Computed values

Task: estimate the hybrid DFT (HSE06) result for Hf0.5Zr0.5O2:N in the monoclinic P21/c phase, N on 3.12% of the anion sublattice, compensating V_O on 1.56% of sites (stress-free, one quasi-random Hf16Zr16O61N2 cell) (remark: not checked against measurements).
Answer: calculated E_gap (counting any defect levels) 5.00 eV

Task: estimate the r2SCAN on r2SCAN+rVV10 geometries result for one H2O molecule in amorphous HfSiO4 network (at one cell's bottleneck, in a ring of 2 Hf, 5 Si and 7 O atoms, centred 1.82 Å from the nearest atom of the undisturbed glass, closest contact H to O 1.77 Å) (remark: not checked against measurements; a learned potential made the glass; for the intact gas, which may also react with the glass).
Answer: energy barrier for permeation from the gas phase to the highest saddle point on the most favourable path through the glass 0.38 eV and Ea for diffusion (highest transition state on the easiest route through the glass vs. the most stable site) 1.58 eV

Q: What does DFT-PBEsol give for cation–anion codoped Pca2₁ HfO2 (La on 3.12% of cation sites, F on 1.56% of anion sites) (stress-free, one quasi-random Hf31LaO63F cell, uniform polarization reversal with the polar and spacer layers swapping roles) (remark: not checked against measurements)?
A: The ferroelectric switching barrier is 86.3 meV per formula unit, the energy of the switched state referenced to the as-built state, dopants staying on the same sites is 13.9 meV per formula unit and the Ps = ΔP/2 along the c axis is 52.4 μC/cm².

Task: estimate the r2SCAN on r2SCAN+rVV10 geometries result for a Cl atom (bonded to 3 Rh of the surface) of the adsorbed product of the step MoO2Cl2 → MoO2Cl* + Cl* on adsorbate-free Rh(111) (coverage 1.01 per nm²) (remark: the product may have lower forms).
Answer: ground-state Bader charge of Cl -0.38 e, net Bader charge of the core-ionized chlorine atom, core-hole charge included 0.01 e and increase in the adsorbate's Bader electron population with the core hole (an overestimate of the charge transfer) 0.67

Q: What does PBEsol on r2SCAN+rVV10 geometries give for an isolated slab with 6 metal-atom layers built from bulk P21/c HfO2 in the (010) orientation (with 2 H2O taken up on each face per 26 Å² cell) (remark: the same calculation in r2SCAN+rVV10 missed its lab check)?
A: The surface energy per unit area (mean of both faces, relative to the crystal and free H2O at 0 K) is -0.25 J m⁻² and the total-energy change on adsorption per H2O added to the pristine slab (negative if stabilizing) is -1.423 eV.

Q: What does transition-state theory on ωB97M-V//r2SCAN+rVV10 give for the reaction Si-H* + HfCp(OMe)3 → Si-Hf(C5H5)(OMe)2* + MeOH (HfCp(OMe)3 = (cyclopentadienyl)trimethoxohafnium) on Si(100)-(2×1) with H-Si-Si-H surface dimers (one H per dimer atom) (1.18 nm² cell, gas at 10 Pa) (remark: r2SCAN+rVV10 missed its lab check on sticking probabilities; with estimated vibrations)?
A: The log10 of the forward rate constant from the adsorbed state (s⁻¹) at 250 °C is -0.9.

Task: estimate the HSE06 ΔSCF on r2SCAN+rVV10 geometries result for a surface Al atom (bonded to F and 4 O, and to S of the adsorbate; 1.7 Å below the adsorbate-free surface's top heavy atom) beside intact adsorbed EtSH on F/a-Al2O3 at 7.2 F atoms nm⁻² (coverage 0.90 per nm²) (remark: its lab check passed, but had no case like this; one small patch, and a learned potential made the glass; the surface is metastable, as it has a lower form; its calibration, in a metal, may not carry over; a bond of the surface opens).
Answer: binding energy Eb of the aluminum 2p3/2 level with respect to the vacuum level of the surface without adsorbates (calibrated to one measured line) 81.58 eV

Q: What does RPBE give for the Σ9 (114)[1-10] symmetric tilt grain boundary in bcc Mo (pulled along its normal at 0 K with the lateral lattice held, 36-site bicrystal 4.5 Å across at its narrowest with boundaries 14 Å apart, 450 eV cutoff) (remark: not checked against measurements; usually a few % past an instability)?
A: The ideal tensile strength (ITS, max. normal stress) is 24.8 GPa.

Task: estimate the ωB97X-D3(BJ) result for gaseous WO2(OMe)⁻ (singlet, anion of: methoxodioxotungsten).
Answer: smallest tungsten–oxygen internuclear separation (central atom to ligand) 1.736 angstrom, max. central atom-ligand distance d(W-O) 1.917 angstrom, θ_min(O–W–O) 116 deg and largest ∠O–W–O 122 deg

Task: estimate the PBEsol on HSE06 geometries result for a Se-on-O substitution in ZnGaInO4 in P2/m (Ga and Zn ordered in rows, charge +3, spin 1/2, on the O site with 1 Ga and 3 In at a mean 2.15 Å, about C1 symmetry, nucleus: In with 6 O at 2.14 to 2.22 Å, 4.19 Å from the atom with the most spin) (remark: this charge is never the stable one).
Answer: ¹¹⁵In nuclear quadrupole coupling constant 127 MHz and Voronoi atomic spin population ρ 0.010 electrons

Q: What does DFT (LDA) give for wz-GaN:Ca,Ti with 16.7% Ca and 16.7% Ti as percentages of all cation sites ((0001) film at +2% biaxial strain, one quasi-random Ga32Ca8Ti8N48 cell) (remark: not checked against measurements)?
A: The cell length a is 3.335 angstrom and the lattice parameter c is 5.095 angstrom.

Task: estimate the rev-vdW-DF2 result for the reaction Ni(PF3)4(g) + 2 SiH3Cl(g) → NiSi(s) + 4 PF3(g) + SiCl2(g) + 3 H2(g) (remark: this method missed its lab check, putting depositions too far uphill).
Answer: electronic energy of reaction 2.01 eV, Gibbs free energy change at 200 °C for gaseous reactants and products each at 1 bar -1.71 eV, Gibbs free energy change at 300 °C for gaseous reactants and products each at 1 bar -2.40 eV and Gibbs free energy change at 400 °C for gaseous reactants and products each at 1 bar -3.09 eV

Q: What does r2SCAN+rVV10 give for wurtzite GaN with In on 16.7% of the cation sites ((0001) film at +3% biaxial strain, one quasi-random Ga40In8N48 cell, single domain) (remark: not checked against measurements)?
A: The piezoelectric stress constant e33 is 1.30 C m⁻², the piezoelectric stress constant e31 is -0.21 C m⁻², the piezoelectric stress constant e15 is -0.18 C m⁻² and the e31,eff of a substrate-clamped thin film is -0.58 C m⁻².

Task: estimate the optB88-vdW//rev-vdW-DF2 result for SiI3CH2CHCH2 dissociation into CH2CHCH2 and SiI3 on the Si-terminated (011) surface of IrSi (lattice axes b < a < c) (remark: the same calculation in rev-vdW-DF2 missed its lab check).
Answer: Ea from the adsorbed reactant 0.74 eV and apparent activation energy relative to the gas-phase reactant -0.75 eV

Task: estimate the LAK on r2SCAN geometries result for an In atom (neighbours O at 2.06, 2.10, 2.15, 2.23 and 2.33 Å; nearest metal In at 2.96 Å; 2.34 Å from the defect) at an O vacancy (charge +1; the missing O was bonded to 2 In and 1 Ga; nearest metals Ga at 2.0 Å, In at 2.3 Å, In at 2.7 Å, Zn at 3.6 Å and Ga at 3.8 Å) in amorphous In-Ga-Zn-O (In:Ga:Zn = 10:1:1) (remark: a learned potential made the glass; this form is never the stable one in HSE06).
Answer: atomic s spin population ρs in the PAW sphere 0.013 electrons, p-projected spin density integrated over the atomic PAW sphere 0.018 electrons and d contribution to the atomic spin moment inside the PAW sphere 0.007 electrons

Q: What does rev-vdW-DF2 give for the loss of SiCl2 from cyclo[CH(SiCl2)CHCHCHCH](a) to give Cp(a) + SiCl2(a) on tetragonal-phase MoSi2 (Si-terminated (112) surface) (remark: not checked against measurements; the surface itself rearranges)?
A: The surface reaction energy ΔE, each adsorbate in its own cell is 0.63 eV.

Q: What does r2SCAN+rVV10 give for a 2-atom Sb cluster on TiN(111), with a full layer of NH in the places of the next N (lowest form found, unreacted with the surface) (remark: this method missed its lab check; an idealized termination)?
A: The island binding energy per atom with respect to well-separated adatoms (> 0 if bound) is 1.35 eV, the reaction energy for cluster(N) → cluster(N−1) + isolated adatom, all adsorbed is 2.70 eV and the Eb = (E_slab + n E_atom − E_cluster/slab)/n is 1.72 eV.

Task: estimate the optB86b-vdW on r2SCAN geometries result for Ni migration by the vacancy mechanism in ZrN in Fm-3m (on Zr's site, paired with a vacancy of Zr, rich limits set by the pure elements or spontaneous vacancies, ignoring other compounds) (remark: the same calculation in r2SCAN missed its lab check; diffusion in real samples may be far faster).
Answer: activation energy of diffusion with equilibrium vacancies, Zr-rich 5.45 eV and activation energy of diffusion with equilibrium vacancies, N-rich 2.63 eV

Task: estimate the ωB97M-V//ωB97X-D3(BJ) result for the gas-phase dissociation Si(OMe)3(StBu)⁺ → Si(OMe)3⁺ + StBu (remark: not checked against measurements).
Answer: dissociation energy (T = 0 K) 1.83 eV

Q: What does ωB97M-V//ωB97X-D3(BJ) give for vapor-phase SnCl4(PH3) splitting into neutral SnCl4 and PH3 fragments (remark: not checked against measurements)?
A: The bond dissociation energy (BDE) at 0 K is 0.05 eV.

Q: What does PBEsol ΔSCF on r2SCAN+rVV10 geometries give for a C atom (in C7H9; bonded to 3 C, and to Ru of the surface) of the adsorbed product of the step Ru(EtCp)2 → Ru(EtCp)* + EtCp* on Ru(0001), with a quarter layer of O in hcp hollows (2×2) (coverage 0.99 per nm²) (remark: its lab check passed, but had no case like this; the product may have lower forms)?
A: The carbon 1s electron binding energy below the Fermi level after calibration against a single experimental peak is 284.45 eV.

Task: estimate the RPBE//rev-vdW-DF2 result for adsorbed CH3NH2 on Si-terminated NiSi2(111) (remark: the same calculation in rev-vdW-DF2 missed its lab check).
Answer: adsorption energy (negative values indicate binding) -0.50 eV and formation energy referenced to gas-phase CH4, NH3 and H2 0.66 eV

Task: estimate the r2SCAN+rVV10 result for wurtzite Al0.67Sc0.33N in which Ca replaces 2.08% of the cations and O replaces 2.08% of the anions (stress-free, one quasi-random Al31Sc16CaN47O cell).
Answer: ECN(Al) 4.0, mean bond length at Al sites 1.908 angstrom, ECN(Sc) 4.0, mean bond length at Sc sites 2.074 angstrom, ECN(Ca) 3.9 and mean bond length at Ca sites 2.236 angstrom

Q: What does r2SCAN+rVV10 give for the band of the wag of SiH2 bonded to two O (mixed with the Si-O stretch of OH bonded to Si; one mode per cell) at the reacting site after the step O-SiH3* + H2O → O-SiH2(OH)* + H2 (earlier: SiH3(NiPr2) binds at O-H and loses NiPr2 as HNiPr2) on α-cristobalite SiO2(101) surface with 4.9 single silanol groups per nm² (1.6 nm² cell) (remark: the product may have lower forms)?
A: The portion of the band attributable to the stated motion is 61 %.